Calculated properties

r²SCAN+rVV10 predicts that W(CO)6 adsorbed on a full inhibitor layer of butanethiol (bound by BuSH → C4H9S* + ½ H2; 6.1 per nm²), less one molecule per cell, on clean (110) facet of W (slab cell with a surface area of 1.48 nm²) (remark: not checked against measurements; the reference layer relaxed to a lower form) has a molecular adsorption energy (negative if bound) of -0.56 eV. optB88-vdW//r²SCAN+rVV10 gives Mo(CO)6 adsorbed on a full inhibitor layer of butanethiol (bound by BuSH → C4H9S* + ½ H2; 5.6 per nm²) on TiN (100), bare (slab cell with a surface area of 1.78 nm²) (remark: not checked against measurements; its electronic state is in doubt; the reference layer relaxed to a lower form) a molecular adsorption energy (negative if bound) of -0.42 eV.